{"compound": "hexagonal IrNiZr", "space_group": "P63/mmc", "method": "r2SCAN", "free-carrier plasma energy without interband screening [eV]": 4.44, "lowest bare plasma energy over all polarisations [eV]": 4.18, "solar-weighted absorptance of an optically thick sample [%]": 45, "luminous transmittance T_lum for a 10 nm thin film [%]": 21, "interband ε2 averaged over 800–2500 nm": 25}
{"compound": "monoclinic AgIr2Mg8", "space_group": "C2/m", "method": "r2SCAN", "C44 [GPa]": 44.6, "C55 [GPa]": 11.1, "C66 [GPa]": 49.8, "C15 [GPa]": -16.2, "C25 [GPa]": 4.3, "C35 [GPa]": -0.5}
{"compound": "monoclinic Al2Ag2TeSe3", "space_group": "C2", "method": "r2SCAN+rVV10", "C44 [GPa]": 22.0, "C55 [GPa]": 14.3, "C66 [GPa]": 21.9, "C15 [GPa]": -7.6, "C25 [GPa]": 0.9, "C35 [GPa]": 3.3}
{"compound": "monoclinic SnP4", "space_group": "P21/c", "method": "r2SCAN", "B0 [GPa]": 37}